Calculated properties

Cu (space group Fm-3m), cleavage through a sheet of Mo on Cu sites in the (100) plane, 3.92 Mo per nm² or 1 per 4 primitive cells of the plane, neutral cell, cut between atomic planes 1.79 Å apart by RPBE on rescaled r2SCAN geometries (remark: not checked against measurements) -> relaxed work of separation W_sep (both surfaces combined) 2.86 J/m2